Task: estimate the RPBE result for BeSe [F-43m] (in tension along [100], other stresses relaxed) (remark: not checked against measurements; in r2SCAN an instability sets in before the peak).
Answer: engineering tensile strain at the peak stress 50 %